Computed values

[r2SCAN+rVV10] Si0.57Ca0.17Al0.14B0.12O1.7 glass (remark: a learned potential made the glass): mean bond length = 1.811 Å, formation energy per atom (E_form) = -3.03 eV/atom
[r2SCAN+rVV10] B0.62Ba0.33Si0.05O1.36 glass (remark: a learned potential made the glass): mean bond length = 2.192 Å, formation energy per atom (E_form) = -2.85 eV/atom
[r2SCAN+rVV10] amorphous B43K30Si18Al9 oxide (remark: a learned potential made the glass): mean bond length = 2.170 Å, formation energy per atom (E_form) = -2.67 eV/atom
[r2SCAN+rVV10] Si0.56Ba0.34B0.1O1.61 glass (remark: a learned potential made the glass): mean bond length = 2.194 Å, formation energy per atom (E_form) = -3.08 eV/atom
[r2SCAN+rVV10] silicon aluminum magnesium boron oxynitride glass (Al/(Si+Al+Mg+B) = 0.26, Mg/(Si+Al+Mg+B) = 0.23, B/(Si+Al+Mg+B) = 0.16, N/(N+O) = 0.47) (remark: a learned potential made the glass): mean bond length = 1.809 Å, formation energy per atom (E_form) = -2.07 eV/atom
[r2SCAN+rVV10] Si0.39Ca0.35B0.26O1.52 glass (remark: a learned potential made the glass): mean bond length = 1.948 Å, formation energy per atom (E_form) = -3.03 eV/atom
[r2SCAN+rVV10] B0.62Ba0.33Zr0.05O1.36 glass (remark: a learned potential made the glass): mean bond length = 2.218 Å, formation energy per atom (E_form) = -2.89 eV/atom
[r2SCAN+rVV10] boron magnesium silicon oxynitride glass (Mg/(B+Mg+Si) = 0.27, Si/(B+Mg+Si) = 0.24, N/(N+O) = 0.2) (remark: a learned potential made the glass): mean bond length = 1.689 Å, formation energy per atom (E_form) = -2.37 eV/atom
[r2SCAN+rVV10] silicon magnesium boron oxynitride glass (Mg/(Si+Mg+B) = 0.39, B/(Si+Mg+B) = 0.08, N/(N+O) = 0.15) (remark: a learned potential made the glass): mean bond length = 1.804 Å, formation energy per atom (E_form) = -2.65 eV/atom